r2SCAN meta-GGA predicts that the Shockley partial of 90° character in BP (F-43m) (Burgers vector 1/6⟨112⟩, line along ⟨110⟩, glide plane (111), core structure: glide set, with the double-period reconstruction, dipole array with cores 16 Å apart) (remark: not checked against measurements) has a shortest B-P bond length at the B core of 1.90 Å, a length of the most extended boron–phosphorus bond at the boron core of 2.10 Å and a B-B bond length at the B core of 1.84 Å.